Calculated properties

With HSE06, we obtain for CaVF6 (C2/m) a calculated minimum direct energy gap of 3.32 eV.
Calculations on ErPr2K3Te6 (No. 12) with HSE06 (remark: 4f levels left out) yield a calculated minimum direct energy gap of 2.48 eV, a calculated E_g (with SOC) of 1.60 eV and a calculated spin-orbit-corrected direct band-gap energy of 2.36 eV.
With HSE06, we obtain for Fr2CoO3 (Cmcm) a calculated minimum direct energy gap of 3.02 eV and a calculated E_g (with SOC) of 2.99 eV.
With HSE06, we obtain for Ba4SrU3O12 (C2) a calculated minimum direct energy gap of 1.97 eV.
With HSE06, we obtain for In2Te5(I) a calculated minimum direct energy gap of 1.64 eV, a calculated E_g (with SOC) of 1.23 eV and a calculated spin-orbit-corrected direct band-gap energy of 1.44 eV.
With HSE06, we obtain for CaSiO3 (No. 11) a calculated minimum direct energy gap of 6.38 eV and a calculated E_g (with SOC) of 6.26 eV.
Calculations on Mn2PbRb3F9 (No. 164) with HSE06 yield a calculated minimum direct energy gap of 5.22 eV and a calculated E_g (with SOC) of 4.45 eV.
With HSE06, we obtain for ZnNiGe2O6 (C2/c) a calculated minimum direct energy gap of 3.71 eV.
Calculations on Cs2CuNbS4 (Fddd) with HSE06 yield a calculated minimum direct energy gap of 3.37 eV and a calculated E_g (with SOC) of 2.96 eV.
Calculations on SnCaSr (No. 216) with HSE06 yield a calculated minimum direct energy gap of 1.04 eV, a calculated E_g (with SOC) of 0.97 eV and a calculated spin-orbit-corrected direct band-gap energy of 0.97 eV.
Calculations on Al2MnPo4 (No. 121) with HSE06 yield a calculated minimum direct energy gap of 1.13 eV.
With HSE06, we obtain for C11H5N3O4 (No. 2) a calculated minimum direct energy gap of 2.40 eV and a calculated E_g (with SOC) of 2.37 eV.